First-principles data

Formula	Symmetry	Method	Result
intermetallic Ni₂In₅	C2/m, #12	SevenNet-0 (machine-learned potential)	min. optical phonon freq. at Γ (imag. as negative) 12.86 cm⁻¹
SbCr₂AlO₆	R3, #146	DFT-PBEsol	mean atomic volume 10.4 Å^3/atom
LaRuCrSi₂ (lanthanum ruthenium chromium silicide)	I4̄m2, #119	DFT (r2SCAN)	enthalpy of formation -0.70 eV per atom
Mo₂NbVSe₈ (molybdenum niobium vanadium selenide)	Pmm2, #25	DFT (r2SCAN)	average DOS within approximately ±0.4 eV of the Fermi level 0.406 states/eV per atom; spin polarization ratio near the Fermi energy -19.94 %; largest local magnetic moment (spin contribution) 0.898 μB